DFT results

With r²SCAN, we obtain for HfZrB in P2/m (1 + 1 superlattice) a N(E) within ~0.4 eV of E_F of 0.561 states/eV per atom.
Calculations on Zr2PtCo3Si2Ge2 in Pmm2 (1 + 1 superlattice) with MACE-MPA-0 (machine-learned potential) yield a volume of 15 Å³ per atom.
Calculations on Ta2WAl in P4/mmm with HSE yield an elastic constant C33 of 358.7 GPa, an elastic constant C44 of 118.1 GPa, a ν_VRH of 0.297, a longitudinal sound speed in the polycrystalline material of 4.929 km/s, a transverse sound velocity v_t of the polycrystalline aggregate of 2.650 km/s and a Debye temperature from elastic constants of 344.3 K.
Calculations on a two-dimensional (2D) nanosheet of gallium monoselenide (two layers, turned 180°, Se over Se) with HSE06+D3 yield a conduction band minimum below the vacuum level of 3.6 eV.
Calculations on Sc2NAs in R-3m with PET-OMat-S (machine-learned potential) yield a formation energy from the elements of -1.5 eV/atom.
Calculations on LaZrCo2Ge2 in P-3m1 with r²SCAN yield an a-axis lattice constant of 4.213 angstrom, a c of 7.173 angstrom, a density of 7.430 g/cc, an average nearest-neighbour interatomic distance of 2.592 angstrom and an average distance between Ge and its 4 nearest neighbours of 2.521 angstrom.
Calculations on ferroelectric lithium metatantalate in R3c with GGA-PBEsol yield an electron effective mass of 0.98 mₑ.
With PET-MAD-S 1.6 (machine-learned potential), we obtain for BaPbZn2Sb2F2 in P4mm (1 + 1 superlattice) a Γ-point frequency of the computational cell's topmost phonon branch of 268.3 cm⁻¹.
With HSE, we obtain for Sr2Cu2AlGaN2 in P21/m (2 + 2 superlattice) a formation energy from the elements of -0.4 eV/atom.
With MGGAC, we obtain for TiTaCo in Fmmm a N(E) within ~0.4 eV of E_F of 1.103 states/eV per atom.
With r²SCAN, we obtain for In2N in P63mc an a-axis lattice constant of 3.401 angstrom, a c of 10.37 angstrom, a density of 7.792 g/cc, an average nearest-neighbour interatomic distance of 2.382 angstrom and an average distance between In and its 3 nearest neighbours of 2.387 angstrom.
With SevenNet-0 (machine-learned potential), we obtain for RbO in Cmce a volume of 23 Å³ per atom.
With HSE, we obtain for MoWRhCo in Pmmm (2 + 2 superlattice) a formation energy from the elements of 0.1 eV/atom.
Calculations on CaRhSi in P4/nmm with HSE (remark: doubtful: it includes the strain energy of another functional's geometry) yield a formation energy from the elements of -0.9 eV/atom.
With GGA-PBEsol, we obtain for BaZnBiH in P3m1 a formation energy from the elements of -0.6 eV/atom.
With GGA-PBEsol, we obtain for LaScW2Fe2 in Pmna (2 + 2 superlattice) an average distance between La and its 16 nearest neighbours of 3.144 angstrom.
Calculations on HfTaW2Si2 in Fmm2 with HSE yield a N(E) within ~0.4 eV of E_F of 0.517 states/eV per atom.
Calculations on HfLi2Au2Hg in Cm with PET-MAD-S 1.6 (machine-learned potential) yield a formation energy from the elements of -0.3 eV/atom.
With HSEsol, we obtain for LaNiGe2 in Cmcm a volume of 19 Å³ per atom.
Calculations on YLuTa2N4 in P-6m2 (2 + 2 superlattice) with AM05 (remark: doubtful: it includes the strain energy of another functional's geometry) yield a formation energy from the elements of -1.8 eV/atom.
Calculations on Ge2STe in Pm with LAK yield a median energy of optical transitions of 2.838 eV.
With GGA-PBEsol, we obtain for Zr4NiCo in I422 a N(E) within ~0.4 eV of E_F of 1.175 states/eV per atom.
With rVV10, we obtain for ScNiAl2 in Cmcm a N(E) within ~0.4 eV of E_F of 0.460 states/eV per atom.
Calculations on Ir2SnPb in P-6m2 with r²SCAN yield a N(E) within ~0.4 eV of E_F of 0.442 states/eV per atom.
Calculations on a two-dimensional (2D) nanosheet of SnZnS2 with rVV10 (remark: doubtful) yield a valence band maximum below the vacuum level of 4.2 eV.
Calculations on dititanium carbide in P-3m1 with optB88-vdW yield a calculated bandgap of 0.0 eV.
Calculations on Ti3Nb in Pmmn with GGA-PBEsol yield a formation energy from the elements of 0.1 eV/atom.
Calculations on zeta-phase Ta4C3 with HSE yield a volume of 12 Å³ per atom.
Calculations on a two-dimensional (2D) nanosheet of SrH2S2 (two layers, turned 180°, H over H) with HSE06+D3 yield an a-axis lattice constant of 4.653 angstrom, an out-of-plane distance between the outermost atoms of 12.91 angstrom and an interlayer separation d (center to center) of 7.525 angstrom.
With r²SCAN, we obtain for cobalt digermanide in I4/mcm a formation energy from the elements of 0.0 eV/atom.
Calculations on Zr3CuAuIn in Pmma (2 + 2 superlattice) with r²SCAN yield a formation energy from the elements of -0.4 eV/atom.
When SrTiO3 (Pm-3m) is measured, the refractive index is 2.409 (cubic, at 589 nm, synthetic). With HSE, we obtain for cubic perovskite strontium titanium trioxide an energy at which optical absorption first reaches 10 per micrometre of 4.154 eV, a 589 nm refractive index of 2.225, a k (589 nm) of 0.000 and a 193 nm refractive index of 2.168.